Calculated properties

According to HSE06, As on Si's site next to B on C's site in 4H-SiC in P63mc (4H polytype, charge +1, spin 1/2, on the quasi-cubic site of C and the quasi-cubic site of Si, about C1 symmetry, nucleus: Si with 3 C at 1.87 to 1.90 Å and 1 B at 2.00 Å, 2.0 Å from the atom with the most spin) (remark: probably depends on the cell's size; the isotropic part lacks core polarization) has a Si-29 contact hyperfine constant of -0.99 MHz and a ²⁹Si anisotropic hyperfine parameter b (with A∥ = a + 2b) of -16.0 MHz.

According to RPBE, diffusion of the O interstitial or interstitialcy along the (11-21) twin boundary in WC-type TaN (remark: not checked against measurements) has an E$_{segr}$ vs the same defect in bulk TaN (<0 = bound) of -1.34 eV.

According to r2SCAN, antipolar orthorhombic (Pbca) Hf$_{0.75}$Zr$_{0.25}$O$_{2}$ doped with 6.25 cat.% Ge (fully relaxed, single Hf$_{23}$Zr$_{7}$Ge$_{2}$O$_{64}$ SQS) (remark: not checked against measurements) has an energy relative to the polar orthorhombic Pca2_1 phase of 13.6 meV per formula unit.

According to harmonic transition-state theory on optB88-vdW//rev-vdW-DF2, the reaction Mo(CH2CHCHCH2)2(CH2CHCHCH)* → Mo(CH2CHCHCH2)2* + CH2CHCHCH* on Mo(110) (remark: the same calculation in rev-vdW-DF2 missed its lab check on barriers) has a log10 k$_{f}$(200 °C) in s⁻¹ of -7.0, a log10 k$_{f}$(300 °C) in s⁻¹ of -3.4, a log10 k$_{f}$(400 °C) in s⁻¹ of -0.9 and a log10 of the backward rate constant in site⁻¹ s⁻¹ at 300 °C and unit coverages of -3.0.

According to r2SCAN with semicore states, an O atom (bonded to 1 In and 2 Ga at 1.86 to 2.20 Å) (the lower in coupling of 2 such) in amorphous In-Ga oxide (In:Ga = 1:5) (defect-free, quenched sample 8) (remark: such values missed their lab check; a learned potential made the glass) has a nuclear quadrupole coupling constant C_Q of ¹⁷O of 3.44 MHz.

At the r2SCAN+rVV10 level, Pca2₁ ZrO$_{2}$ with Sr on 6.25% and Ta on 12.5% of the cation sites (fully relaxed, single Zr$_{26}$Ta$_{4}$Sr$_{2}$O$_{64}$ SQS) shows a density ρ of 6.503 g/cm^3 and an effective polar vibrational mode frequency of 280 1/cm.

According to r2SCAN+rVV10//rev-vdW-DF2, the reaction Hf(CH3O)(MeCp)2(CH3)(NH3)* → Hf(CH3O)(MeCp)2(NH3)* + CH3* on Hf/N-terminated HfN(100) (remark: this method puts whole depositions too far uphill) has a reaction energy with each species adsorbed separately of 0.43 eV.

At the RPBE on rescaled r2SCAN geometries level, interstitial C in TiSi2 in Cmcm (another low site, C next to 3 Si and 2 Ti, 1.77 Å from the nearest ideal Ti site) (remark: not checked against measurements) shows an energy above the r2SCAN ground-state configuration (C coordinated by 3 Si and 2 Ti, ZPE not included) of 0.11 eV.

At the PBEsol level, the band of the Ga-O stretch of OH bonded to Ga (one mode per cell) at the reacting site after the step O-SiH2(NHtBu)* + H2O → O-SiH2(OH)* + tBuNH2 (earlier: SiH2(NHtBu)2 binds at O-H and loses NHtBu as tBuNH2) on amorphous InGaZnO$_{4}$ surface model (OH coverage = 6.9 nm⁻²) (slab model with a cell area of 1.2 nm²) (remark: not checked against measurements; one small patch, and a learned potential made the glass; the product may have lower forms; rough, from few k-points) shows an IR intensity per cell summed over both in-plane directions of 120 km/mol.

According to r2SCAN+rVV10, a surface Ir atom (bonded to 9 Ir, and to O of the adsorbate; 1.2 Å below the adsorbate-free surface's top heavy atom) beside intact adsorbed EtCOOH on (2×2) phase of fcc-site O on Ir(111) at 1/4 ML coverage (0.98 nm⁻² coverage) (remark: at best metastable, as a reacted form is lower) has a length of the shortest iridium–iridium bond of 2.70 Å, a longest Ir–Ir bond of 2.74 Å and a distance from surface Ir to the bonded O atom of the adsorbate of 2.11 Å.

According to ωB97M-V/SMD//B3LYP-D4 with no outer waters, the uncharged aqueous species [As(C$_{2}$H$_{3}$O$_{2}$)$_{2}$(OH)] (trigonal pyramidal, singlet, ligand bound by 2 carboxyl O; ligand, in any protonation state: acetate) has a highest occupied molecular orbital (HOMO) energy of -10.248 eV, an orbital energy of the possibly diffuse LUMO of 0.968 eV, a continuum solvation free energy ΔG$_{solv}$ of -71.0 kJ/mol and a dipole moment μ of 2.17 D.

According to r2SCAN, H_i defect in amorphous In-Ga oxide, cation ratio In:Ga = 2:1 (charge state -1, H forms a hydroxyl on an O with three In neighbours (2.22, 2.24, 2.41 Å), nearest other O 1.67 Å from H) (remark: a learned potential made the glass; this method's wavenumbers just missed their lab check) has a harmonic O-H stretching frequency of 3190 1/cm, an O–H bond distance of 0.989 Å and a Q$_{B}$(H) of 0.59 e.

According to rev-vdW-DF2, dissociation of adsorbed SiH$_{3}$N(CH$_{3}$)$_{2}$ into SiH$_{2}$N(CH$_{3}$)$_{2}$* and H* on Si-terminated MoSi$_{2}$(112) (tetragonal phase) bearing 4.0 N(CH$_{3}$)$_{2}$ per nm² (periodic surface cell of 1.24 square nanometres) (remark: this method missed its lab check on clean surfaces' barriers; the surface itself rearranges) has an energy barrier for the surface reaction from the adsorbed initial state of 1.25 eV and an E$_{a}$,app (from the gas-phase reactant) of 0.87 eV.

At the CCSD(T)//ωB97X-D3(BJ) level, the gas-phase proton-transfer reaction SiH$_{2}$ClNH$_{2}$ + NH$_{3}$ → SiH$_{2}$(NH$_{2}$)$_{2}$ + HCl shows a molar reaction enthalpy Δ$_{r}$H at T = 298 K of 41.6 kJ/mol.

At the PBEsol on HSE06 geometries level, Mg$_{Al}$–Si$_{Al}$ in theta-Al$_{2}$O$_{3}$ (charge +1, spin 1/2, on the Al site with 4 O at a mean 1.77 Å and the Al site with 6 O at a mean 1.93 Å, about C1 symmetry, nucleus: O with 3 Al at 1.77 to 1.90 Å, 3.09 Å from the atom with the most spin) (remark: HSE06, which gave the structure, may spread the hole too far) shows a ¹⁷O isotropic hyperfine coupling constant of -3.19 MHz, an A$_{dip}$(¹⁷O) (A∥ = A$_{iso}$ + 2A_dip) of -7.72 MHz, a nuclear quadrupole coupling constant of ¹⁷O of 1.94 MHz and a Voronoi spin population of the atom of 0.048 electrons.

According to ωB97X-D3(BJ), the gas-phase adduct of Mo(CH$_{2}$CHCHCH$_{2}$)$_{2}$ with H$_{2}$O preceding oxidative addition to form MoH(CH$_{2}$CHCHCH$_{2}$)$_{2}$(OH) (triplet multiplicity) has an O-H internuclear distance for the bond broken in going from reactants to products of 0.97 Å, a bond order (Mayer) of the O–H bond broken on going from reactants to products of 0.95, a Mo–O distance (bond formed in the reaction) of 2.32 Å, a molybdenum-oxygen bond order from Mayer analysis for the bond that the reaction forms of 0.28, a Mo–H distance (bond formed in the reaction) of 2.71 Å and a molybdenum-hydrogen bond order from Mayer analysis for the bond that the reaction forms of 0.00.

According to HSE06, Mo$_{i}$ in α-GaN (charge +3, spin 3/2, about Cs symmetry, nucleus: Ga with 4 N at 1.82 to 2.21 Å, 1 Mo at 2.48 Å and 1 Ga at 2.62 Å, 2.48 Å from the atom with the most spin) has a ⁶⁹Ga quadrupolar coupling constant C$_{Q}$ of -62.1 MHz, an asymmetry of the EFG tensor of 0.62, a Voronoi spin population of the atom of 0.042 electrons, a site-projected net spin of s character (PAW sphere) of -0.003 electrons, a p-orbital spin population in the atom's PAW sphere of 0.010 electrons and an integrated d spin density inside the atomic PAW sphere of 0.016 electrons.

According to r2SCAN+rVV10, the etch step (*O)2SiF2 + Cl2(g) → (*O)SiClF2 + *OCl (Cl2 breaking the Si-O back bond) on am-SiO$_{2}$ with 4.1 F per nm² of surface (site with one Si atom initially bonded to two F (1.56, 1.58 Å) and two O (1.60, 1.61 Å), 1.45 nm² surface cell) (remark: one patch of a glass that a learned potential made; one site of one small amorphous model; the surface is metastable, as it has a lower form) has an equilibrium length of the newly formed Si-Cl bond in the optimized product structure of 2.00 Å and an equilibrium length of the newly formed O-Cl bond in the optimized product structure of 1.68 Å.

According to r2SCAN-D4/SMD//B3LYP-D4, the aqueous cleavage of the Si-C bond of Si(OH)$_{3}$-C$_{2}$H$_{5}$ (a cluster model of a low-k film, as made or after a plasma) by acid hydrolysis with H$_{3}$O⁺ (3 additional explicit water molecules, 1 M etchant, dissociative pathway) (remark: this method missed its lab check; probably too high, as the hydronium must stay beside the bond) has a maximum Gibbs energy rise from the reactants or any minimum to a later transition state at 25 °C of 152.9 kJ/mol and a log10 of the pseudo-first-order Eyring rate constant per bond in s⁻¹ at 25 °C and 1 mol/L etchant of -14.0.

According to r2SCAN+rVV10, the band of the symmetric C-H stretch of CH3 bonded to C (the lower in wavenumber of 2 such; one mode per cell) at the reacting site after the step ZnEt2 → ZnEt* + Et* on bare Rh(111) (1.0 nm² cell) (remark: such values missed their lab check in r2SCAN+rVV10; the product may have lower forms) has a harmonic frequency of 2901 1/cm, an anharmonic wavenumber estimated from a Morse potential of 2759 1/cm and a harmonic wavenumber ν̃ of the deuterated analogue (D instead of H) of 2087 1/cm.

According to r2SCAN+rVV10, the reaction B-N-H* + AlCl3 → B-N-AlCl2* + HCl (next cycle's ligand exchange; following N-H* + BCl3 → N-BCl2* + HCl and then N-BCl2* + NH3 → N-BCl(NH2)* + HCl and then N-BCl(NH2)* + NH3 → N-B(NH2)2* + HCl; the grafted B is bonded to one NH of the surface) on β-Si3N4(0001) with 6.0 NH2 and 6.0 NH per nm² (1.50 nm² cell) has a TS bond length of the new Al-N bond of 1.86 Å, a saddle-point distance R(N···H) of the bond broken in the reaction of 1.26 Å and a saddle-point distance R(Al···Cl) of the bond broken in the reaction of 3.51 Å.

At the r2SCAN+rVV10 level, wurtzite GaN with As on 4.17% of the anion sites (stress-free, Ga48N46As2 cell, single domain) (remark: not checked against measurements) shows a 33 component of the piezoelectric stress tensor e of 0.79 C/m², a 31 component of the piezoelectric stress tensor e of -0.39 C/m², a 15 component of the piezoelectric stress tensor e of -0.28 C/m² and a piezoelectric stress constant e$_{31}$,f of a clamped thin film of -0.58 C/m².

According to r2SCAN on r2SCAN+rVV10 geometries, an O atom (in C5H3F6O2; bonded to C, and to Si of the surface; accepting an H bond from O) of reacted hexafluoroacetylacetone (enol) (turned into C5H3F6O2 (with H from the slab, on Si)) on Si(110), with one H on each top Si atom (coverage 0.80 per nm²) (remark: other products may be lower) has a ground-state Bader charge of O of -1.37 e, an O Bader charge (core-hole state, incl. hole charge) of -0.82 e and a Bader electrons gained by the adsorbate upon core-hole creation (overestimates the charge transfer) of 0.19.

According to HISS, a near-interfacial V_Ge center in a GeO$_{2}$-on-Ge(001) stack (0.9 Å into the Ge from interface 1, at a site bonded to 2 Ge + 2 O, Fermi level at the VBM of Ge, against Ge) (remark: one site in one model; the defect moves or rebonds away from this site; includes a wider rearrangement of the stack; not converged with the cell's size; not checked against measurements) has a formation energy of the 0 charge state of 1.59 eV.